First-principles data

According to HSE06 (relaxed in HSE06), an O vacancy in amorphous In-Ga-Zn oxide (In:Ga:Zn = 2:1:3) (162-atom sample no. 1, Fermi level at the conduction band minimum, against ½O2) (remark: a learned potential made the glass; not checked against measurements; corrected for the glass's own relaxation) has an E_f + Em (lowest formation energy, long-range migration barrier), q = +2 of 2.74 eV. At the HISS level, missing oxygen atom in amorphous In-Ga-Zn oxide with In, Ga and Zn in the atomic ratio 3:1:1 (168-atom supercell, sample 2, EF at the CBM, referenced to ½O2) (remark: a learned potential made the glass; not checked against measurements) shows an E_f + Em (lowest formation energy, long-range migration barrier), q = +2 of 3.54 eV.